{"formula": "amorphous SiO2 with 4.1 OH per nm²", "case": "etch step (*O)Si(OH)3 + H2O(g) + NH3(g) → *OH + NH3(g) + Si(OH)4(g) (H2O breaking the last Si-O back bond, with NH3 as the proton's relay; once the site has reacted with 2 H2O), at the Si that starts bonded to O at 1.60, O at 1.61, O at 1.63 and O at 1.64 Å, whose 1.63 Å bond breaks, 1.45 nm² cell", "xc": "HSE06-D3(BJ)//r2SCAN+rVV10", "remark": "not checked against measurements; one patch of a glass that a learned potential made; one site of one small amorphous model; the reference surface relaxed to a lower form; the surface is metastable, as it has a lower form", "total binding energy of the two coadsorbed reactants relative to the free molecules and surface (negative if bound) [eV]": -1.46, "E_rxn (non-interacting products minus non-interacting reactants) [eV]": 0.93, "E(separated products) − E(separated reactants) at the best site found [eV]": 0.80, "ΔE_rxn from isolated reactants to adsorbed products (before desorption) [eV]": -1.11, "total desorption energy of the two gaseous products [eV]": 2.04}